DFT results

compound  theory  remark  activation barrier from the adsorbed reactant [eV]
CH3CH(CH3)NCHCHNC(CH)CH3* → CH3CH(CH3)NCCHNC(CH)CH3* + H* on Al/Co-terminated CoAl(110)  r2SCAN+rVV10//rev-vdW-DF2  the same calculation in rev-vdW-DF2 missed its lab check; the program warned about an electronic state; the slab's lower magnetic state isn't used  0.73